First-principles data

When hexagonal Li5Ir2PdPt2 in P-6m2, no. 187 is calculated with r²SCAN+rVV10, the calculated energy gap is 0.00 eV.
Measurements on SnS2 (2H, P-3m1) find a band gap of 2.2 eV (indirect). When trigonal tin disulfide (SnS2) in P-31c, no. 163 is calculated with HSE06, the calculated energy gap is 2.31 eV.
We ran HSE06 on rhombohedral (H3O)PbI3 in R3c, no. 161 and found that its calculated energy gap is 2.72 eV.
When orthorhombic Cu3TeI in Pmm2, no. 25 is calculated with HSE06, the calculated energy gap is 1.23 eV.